Computed values

* a 6-atom Mg cluster on hydroxylated monoclinic HfO2(-111), with 2.3 terminal OH and 2.3 bridging OH per nm², unreacted with the surface: HSE06+D3(BJ)//r²SCAN+rVV10 (remark: the same calculation in r2SCAN+rVV10 missed its lab check; the flat form isn't level) energy of the heaped or upright form less the flat-lying form -0.27 eV